{"compound": "pristine Ru(0001)", "system": "reaction Hf(NEtMe)4 → Hf(NEtMe)3* + NEtMe* (Hf(NEtMe)4 = tetrakis(ethylmethylamido)hafnium) at a full inhibitor layer of butanal (bound by butanal → C4H7O* + ½ H2; 3.8 per nm²), less one molecule per cell,, A = 1.57 nm² per cell", "method": "r²SCAN+rVV10", "Bader charge of the reacting Ru atom at the transition state [e]": 0.21, "Bader charge of the reacting Hf atom at the transition state [e]": 2.46, "Bader charge of the reacting N atom at the transition state [e]": -1.08}
{"compound": "non-crystalline Ga-Zn oxide of metal composition Ga:Zn = 5:1", "system": "O atom (bonded to 3 Ga; 3.16 Å from the defect) (the higher in coupling of 2 such) at interstitial H (charge +1; as a hydroxyl; nearest metals Ga at 2.5 Å, Ga at 2.5 Å, Zn at 2.6 Å, Zn at 2.9 Å and Ga at 3.1 Å)", "method": "LAK on r²SCAN geometries", "remark": "such values missed their lab check; a learned potential made the glass", "¹⁷O QCC (C_Q) [MHz]": 4.17}
{"compound": "β-N4Si3", "system": "Sb replacing N (Sb_N), charge +1, spin 1/2, on the N site with 3 Si at a mean 1.74 Å, about Cs symmetry, nucleus: Si with 4 N at 1.68 to 1.96 Å, 2.61 Å from the atom with the most spin", "method": "PBEsol on HSE06 geometries", "remark": "this charge is never the stable one", "spin-up minus spin-down electron count in the atom's Voronoi cell [electrons]": 0.131}
{"compound": "polar orthorhombic (Pca21) Hf0.5Zr0.5O2 with Al on 6.25% of the cation sites and compensating vacancies on 1.56% of the O sites", "system": "fully relaxed Hf15Zr15Al2O63 supercell, one special quasi-random structure", "method": "r²SCAN+rVV10", "unit-cell volume per cation site [Å^3]": 33.21, "mean polar shift of the anions from ideal fluorite positions [Å]": 0.235}